Calculated properties

| Formula | System | Method | Remark | Thermodynamic threshold (T = 0 K) [eV] |
|---|---|---|---|---|
| reaction BF₂(OH)(g) + e⁻ → BF(OH)⁺(g) + F⁻(g) + e⁻ | - | B2GP-PLYP-D3(BJ)//ωB97X-D3(BJ) | not checked against measurements | 11.44 |
| gas-phase EI fragmentation pathway TiFCl₃ + e⁻ → TiFCl₂ + Cl⁺ + 2e⁻ | - | B2GP-PLYP-D3(BJ)//ωB97X-D3(BJ) | not checked against measurements | 16.87 |
| gas-phase EI fragmentation pathway IrClBr₂ + e⁻ → IrClBr + Br⁺ + 2e⁻ | - | CCSD(T)//ωB97X-D3(BJ) | not checked against measurements | 13.66 |
| electron-attachment-induced fragmentation of vapor-phase GeOI₂ into GeOI⁻ and neutral I | - | r²SCAN-D4//ωB97X-D3(BJ) | not checked against measurements | -1.34 |
| the gas-phase ion-pair formation e⁻ + Hdmae → (CH3)2NCH2CH2⁺ (rearranged) + OH⁻ + e⁻ | parent molecule: 2-dimethylaminoethanol | r²SCAN-D4//ωB97X-D3(BJ) | not checked against measurements | 6.98 |
| the gas-phase ion-pair formation e⁻ + InMeBr2 → InMeBr⁺ + Br⁻ + e⁻ | - | r²SCAN-D4//ωB97X-D3(BJ) | not checked against measurements | 6.99 |
| the gas-phase ion-pair formation e⁻ + SnMe2(SiH3) → SnMe2⁺ + SiH3⁻ + e⁻ | - | B2GP-PLYP-D3(BJ)//ωB97X-D3(BJ) | not checked against measurements | 8.04 |
| gas-phase dissociative electron attachment e⁻ + ZnCl(OPh) → Zn(OPh)⁻ + Cl | - | r²SCAN-D4//ωB97X-D3(BJ) | not checked against measurements | 2.19 |
| the gas-phase dissociative electron attachment e⁻ + Hf(NH2)3 → Hf(NH2)2 + NH2⁻ | - | B2GP-PLYP-D3(BJ)//ωB97X-D3(BJ) | not checked against measurements; the spin-orbit correction may lower a closed shell slightly too much | 3.66 |
| gas-phase dissociative electron attachment e⁻ + Mo(NtBu)2H2 → Mo(NtBu)H2 + NtBu⁻ | - | r²SCAN-D4//ωB97X-D3(BJ) | not checked against measurements; the double hybrid and the other functionals disagree | 4.78 |
| dissociative attachment (e + LuS → Lu + S⁻, gas phase) | - | CCSD(T)//ωB97X-D3(BJ) | not checked against measurements; includes a large, rough spin-orbit shift; an atom's spin-orbit lowering may be too small | 3.02 |
| gas-phase dissociative electron attachment e⁻ + GaH3(NCMe) → GaH2(NCMe) + H⁻ | NCMe: acetonitrile | ωB97M-V//ωB97X-D3(BJ) | not checked against measurements | 2.74 |
| the gas-phase ion-pair formation e⁻ + SnH2(PH3) → SnH2⁻ + PH3⁺ + e⁻ | - | PBE0-D3(BJ)//ωB97X-D3(BJ) | not checked against measurements | 9.21 |
| gas-phase dissociative ionization e⁻ + AlMe(OAc) → AlMe⁺ + OAc + 2 e⁻ | - | r²SCAN-D4//ωB97X-D3(BJ) | not checked against measurements | 11.75 |
| gas-phase dissociative electron attachment e⁻ + Ga(SiMe3)Cl2 → GaCl2⁻ + SiMe3 | - | r²SCAN-D4//ωB97X-D3(BJ) | not checked against measurements | 0.02 |
| O-atom loss on electron ionization of gaseous WOI (products: WI⁺ + O + 2 e⁻) | - | CCSD(T)//ωB97X-D3(BJ) | not checked against measurements; some of this molecule's thresholds have a large triples correction | 15.09 |
| reaction MgHCl(g) + e⁻ → MgCl⁺(g) + H⁻(g) + e⁻ | - | r²SCAN-D4//ωB97X-D3(BJ) | not checked against measurements | 9.92 |
| the gas-phase dissociative ionization e⁻ + CF2I → CFI⁺ + F + 2 e⁻ | - | PBE0-D3(BJ)//ωB97X-D3(BJ) | not checked against measurements | 13.46 |
| dissociative electron capture by gaseous AlH₃(C₂H₄) to form the AlH₃⁻ anion and neutral C₂H₄ | - | CCSD(T)//ωB97X-D3(BJ) | not checked against measurements | 0.02 |
| gas-phase DEA channel Fe(OH)₂ + e⁻ → Fe(OH) + OH⁻ | - | ωB97M-V//ωB97X-D3(BJ) | not checked against measurements; a ground state's spin is unsure | 2.96 |
| the gas-phase dissociative ionization e⁻ + Si(NEtMe)(OMe)2 → Si(NEtMe)(OMe) + OCH3⁺ (rearranged) + 2 e⁻ | - | r²SCAN-D4//ωB97X-D3(BJ) | not checked against measurements | 10.25 |
| gas-phase dissociative electron attachment e⁻ + CF3CF=CH2 → CF3 + CH2=CF⁻ | parent molecule: 2,3,3,3-tetrafluoropropene | CCSD(T)//ωB97X-D3(BJ) | not checked against measurements | 3.09 |
| gas-phase electron-impact dissociative ionization IrCl(CO)₃ + e⁻ → CO⁺ + IrCl(CO)₂ + 2e⁻ | - | CCSD(T)//ωB97X-D3(BJ) | not checked against measurements | 15.40 |
| gas-phase dissociative ionization e⁻ + ZnMe(iPr) → ZnMe⁺ + iPr + 2 e⁻ | - | ωB97M-V//ωB97X-D3(BJ) | not checked against measurements | 9.90 |
| reaction SiH(CH=CH2)(g) + e⁻ → SiH⁻(g) + C₂H₃(g) | - | B2GP-PLYP-D3(BJ)//ωB97X-D3(BJ) | not checked against measurements | 2.45 |
| dissociative electron attachment to gas-phase CaH₂ yielding H⁻ and CaH | - | B2GP-PLYP-D3(BJ)//ωB97X-D3(BJ) | not checked against measurements | 1.89 |
| dissociative electron attachment to gas-phase CFClI₂ yielding F⁻ and CClI₂ | - | r²SCAN-D4//ωB97X-D3(BJ) | not checked against measurements | 0.91 |
| the gas-phase ion-pair formation e⁻ + BClBr → BCl⁺ + Br⁻ + e⁻ | - | r²SCAN-D4//ωB97X-D3(BJ) | not checked against measurements | 9.38 |
| gas-phase dissociative electron attachment e⁻ + AlMe2(OCH2CF3) → AlMe2 + OCH2CF3⁻ | - | ωB97M-V//ωB97X-D3(BJ) | not checked against measurements | 2.80 |
| gas-phase dissociative electron attachment e⁻ + GeMe2(NH2) → GeMe2 + NH2⁻ | - | r²SCAN-D4//ωB97X-D3(BJ) | not checked against measurements; a structure keeps a stray imaginary mode | 2.05 |
| the gas-phase dissociative ionization e⁻ + GeH2Br → GeHBr + H⁺ + 2 e⁻ | - | ωB97M-V//ωB97X-D3(BJ) | not checked against measurements | 15.31 |
| the gas-phase ion-pair formation e⁻ + 1-C6H12 → nPr⁺ (rearranged) + allyl⁻ + e⁻ | parent molecule: 1-hexene, allyl: allyl radical | B2GP-PLYP-D3(BJ)//ωB97X-D3(BJ) | not checked against measurements | 9.78 |